Simulation summary

HfZrTiTe6 (P3m1, #156), neutral vacant Te site (VTe) (site 1 of 6), 36-atom cell, μ_i = μ_i(pure element)
functional: PET-OMAD-S (machine-learned potential)
remark: doubtful: it includes the strain energy of another functional's geometry
defect formation enthalpy ΔH_f: 2.81 eV

NbWO4 (I41md, #109), neutral vacant Nb site (VNb), 36-atom cell, μ_i = μ_i(pure element)
functional: HSE
remark: doubtful: it includes the strain energy of another functional's geometry
defect formation enthalpy ΔH_f: 3.61 eV